First-principles data

Q: What does r²SCAN give for Co1 Ni7 [P-6m2]?
A: The average DOS within approximately ±0.2 eV of the Fermi level is 1.487 states/eV per atom, the spin polarization P close to the Fermi level is -81.58 %, the highest spin magnetic moment among all atomic sites is 2.055 Bohr magnetons and the m_L (most magnetic element) is 0.087 Bohr magnetons.

Task: estimate the rVV10 result for C11H6ClO3P [P-1].
Answer: frequency of the lowest Γ-point optical mode (negative values denote imaginary frequencies) 34.54 1/cm

Task: estimate the MACE-MPA-0 (machine-learned potential) result for B1 Ga4 P5 [I-4m2] (remark: without LO-TO splitting).
Answer: highest optical phonon frequency at Γ 502 1/cm

Task: estimate the GLLB-SC result for Hf1 O2 [Pbcn] (-1.5% uniaxial strain along [001]).
Answer: CBM effective mass 1.08 m_0

Q: What does r²SCAN give for Mo6Co7 [R-3m]?
A: The unit-cell parameter a is 4.755 Å, the c lattice constant is 25.57 Å, the density is 9.833 g/cc and the ⟨d_NN⟩ is 2.469 Å.
As measured, it has a = 4.762, c = 25.617 Å (rhombohedral, X-ray diffraction).

Q: What does HSE06+D3 give for C6H12N2O8 [P-1] (at 2 GPa)?
A: The longest O bond length in the first coordination shell is 1.259 Å and the relative volume variation is -10.37 %.

Q: What does MS1 give for As2 Sc3 Se1 [P-3m1]?
A: The formation energy from the elements is -1.57 eV per atom.

Q: What does r2SCAN+rVV10 give for As1 Ga1 In1 Sb1 [P4/mmm]?
A: The atomic volume is 23.4 Å3/atom.

Q: What does LDA give for FeB [Cmcm] (+0.5% uniaxial strain along [010])?
A: The net magnetic moment μ is 0.54 μB per atom.
Measurements on unstrained FeB (FeB type, Pnma) find a saturation moment per atom of 0.56 μB (bulk magnetic measurements).

Task: estimate the WC result for Ge7 Pb1 [P-4m2].
Answer: average DOS within approximately ±0.2 eV of the Fermi level 0.100 states/eV per atom

Task: estimate the GGA-PBEsol result for Al1 Ba1 In1 Po4 [I222].
Answer: calculated E_g 0.38 eV

Task: estimate the r²SCAN result for D024 TiPt3 [P63/mmc] (+1% biaxial strain in the (0001) plane).
Answer: unit-cell parameter a 5.612 Å, c lattice constant 8.977 Å, density 17.18 g/cc, ⟨d_NN⟩ 2.768 Å, minimum distance from Pt to its nearest neighbors 2.768 Å and longest Pt bond length in the first coordination shell 2.807 Å
Experiment gives unstrained TiPt3 (D0_24, Ni3Ti type, P63/mmc) a = 5.52, c = 9.029 Å.